Computed values

Compound & Space group & Case & Functional & Remark & ¹⁷O A$_{iso}$ [MHz] & Uniaxial hyperfine constant b of the oxygen-17 nucleus (A∥ = a + 2b) [MHz] & Nuclear quadrupole coupling constant of ¹⁷O [MHz] & Voronoi spin population of the atom [electrons] \\
\hline
HfO2 & Pca21 & La on Hf's site, charge 0, spin 1/2, about C1 symmetry, nucleus: O with 3 Hf at 2.11 to 2.24 Å and 1 La at 2.43 Å, 4.66 Å from the atom with the most spin & DD-PBE0 on HSE06 geometries & a lower, rearranged state exists; the electron may be partly the host's own & -3.62 & -3.13 & -1.58 & 0.018 \\